First-principles data

Crystal & Symmetry & System & Method & Remark & Result \\
\hline
β-Si3N4 & - & Mg_Si, charge 0, spin 1, about Cs symmetry, nucleus: Si with 4 N at 1.72 to 1.73 Å, 4.12 Å from the atom with the most spin, mean of 3 alike & DD-PBE0 on HSE06 geometries & - & atomic spin population (Voronoi partitioning) 0.000 electrons \\
Mo(acac)2 adsorbed on Mo(110) & - & acac: acetylacetonate & rev-vdW-DF2 & - & Bader charge on the adsorbate (net) -2.24 e; change in work function due to adsorption of one adsorbate per 1.75 nm² -1.13 eV; maximum harmonic vibrational wavenumber of the adsorbate 3061 cm⁻¹ \\
substrate-free ZrO2 film 2 cation layers thick, cut parallel to the (010) plane of the antipolar Pbca crystal & - & hkl relative to a 10.1 Å × 5.3 Å × 5.1 Å cell, unpassivated & HSE06 on r²SCAN+rVV10 geometries & not checked against measurements; the film left that phase as it relaxed, and what it became depends on the search; the k-mesh can miss a band edge & mean IE of the two faces 8.95 eV; χ (mean of both faces) 3.70 eV; calculated band gap Eg (counting any surface states) 5.25 eV \\
non-crystalline In–Ga–Zn oxide with [In]:[Ga]:[Zn] = 1:3:6 & - & O atom (bonded to 1 Ga and 3 Zn at 1.90 to 2.10 Å), melt-quench model no. 4, without defects & r²SCAN with semicore states & such values missed their lab check; a learned potential made the glass & ¹⁷O C_Q 3.01 MHz \\
dehydrated a-SiO2 surface carrying free OH groups (1.4 per nm²) alongside strained, exposed Si atoms & - & C atom (bonded to H and 2 C) of intact adsorbed acetylacetone (enol), 0.69 nm⁻² coverage & r²SCAN ΔSCF on r²SCAN+rVV10 geometries & its lab check passed, but had no case like this; one small patch, and a learned potential made the glass; the surface is metastable, as it has a lower form; at best metastable, as a reacted form is lower & binding energy Eb of the carbon 1s level with respect to the vacuum level of the surface without adsorbates (calibrated to one measured line) 291.10 eV \\
isolated neutral Li–Cs atom pair & - & different orbitals for different spins, lowest state found & scalar-relativistic CCSD(T) & unlike r2SCAN's & 2M_S at R = 1.6 Å 0.00; 2M_S at R = 1.8 Å 0.00 \\
interstitial Cl in amorphous In-Ga oxide (In:Ga = 2:1) & - & at a site where it rests at charge -1 as a chloride ion, with Cl bonded to Ga at 2.57 Å, In at 2.77 Å, In at 2.95 Å, Fermi level at the conduction band minimum, against ½Cl2 & HSE06 (relaxed in HSE06) & a learned potential made the glass; not checked against measurements; one site in one model; includes a lasting rearrangement of the glass & formation energy in charge state -1 -0.55 eV \\
Al(N(CH3)2)2* + RuCl2(CO)3* → Al(N(CH3)2)2Cl* + RuCl(CO)3* on the Al-terminated RuAl(100) surface & - & - & harmonic transition-state theory on optB88-vdW//rev-vdW-DF2 & the same calculation in rev-vdW-DF2 missed its lab check on barriers; close to its periodic image, so may depend on the cell's size; a lower path, on which other bonds change too, may exist & log10 of the backward rate constant in site⁻¹ s⁻¹ at 300 °C and unit coverages 2.0 \\
isolated neutral Cd–Re atom pair & - & lowest-energy electronic state found & scalar-relativistic r²SCAN & - & gap from the lowest to the next electron configuration found with the atoms 0.4 Å apart 0.52 eV; gap from the lowest to the next electron configuration found with the atoms 0.45 Å apart 0.35 eV; gap from the lowest to the next electron configuration found with the atoms 0.5 Å apart 0.57 eV; gap from the lowest to the next electron configuration found with the atoms 0.6 Å apart 0.32 eV; gap from the lowest to the next electron configuration found with the atoms 0.7 Å apart 0.03 eV; gap from the lowest to the next electron configuration found with the atoms 0.8 Å apart 0.23 eV \\
NiAl3 & #62 & Ni_i & RPBE + transition-state theory with r²SCAN vibrations & the same calculation in r2SCAN missed its lab check on diffusion in compounds & lg D of the migrating defect in the [001] direction (c axis), D in cm² s⁻¹, 300 °C -12.5 \\
the gas-phase reaction Si(CH3)3(OH) → Si(CH3)2(O) + CH4 & - & - & PBE0-D3(BJ) & not checked against measurements & ΔH_298K of reaction 170.5 kJ mol⁻¹; reaction entropy at 298 K and 1 bar 138 J/(mol K) \\
dissociation of Ti(O)H2 into Ti(O)H and H in the gas phase & - & - & B2GP-PLYP-D3(BJ)//ωB97X-D3(BJ) & not checked against measurements & BDE at 0 K 2.70 eV \\
HNEtMe adsorbed on Si0.5Ge0.5(100)-(2×1), with one H on each dimer atom & - & molecularly adsorbed at 0.82 per nm² & r²SCAN+rVV10 & one random arrangement of the alloy & Bader charge on the adsorbate (net, positive for electron loss) 0.00 e; VL shift upon adsorption -0.33 eV \\
P substituting for Sc at the Σ5 (210)[001] symmetric tilt grain boundary in L12 Al3Sc & - & 2.68 solutes per nm² of boundary & r²SCAN & - & nearest-neighbor P-Al distance (shortest) 2.54 Å; nearest-neighbor P-Sc distance (shortest) 2.74 Å; Q_Bader of solute P -2.38 e; increase in normal expansion over the pure, solute-free grain boundary 0.08 Å \\
NiLaPO & #129 & DFT-r2SCAN optimised crystal structure & r²SCAN + Boltzmann transport with a constant mean free path & this method missed its lab check; the bands' parts of the mean Hall coefficient nearly cancel, so unequal scattering could change even its sign; so anisotropic that a polycrystal's value can lie far from the mean; numerically unsure, as it hardly conducts in one direction & apparent carrier concentration from the magnitude of the mean Hall coefficient at 295 K 25.2 ×10²² cm⁻³ \\
free-standing phosphorene monolayer with B at one P site & - & - & rev-vdW-DF2 & such values missed their lab check & trap level Et − Ev (-1/0) 1.11 eV; trap depth Ec − Et (-1/0) -0.33 eV; (0/-1) transition level referenced to vacuum -4.05 eV \\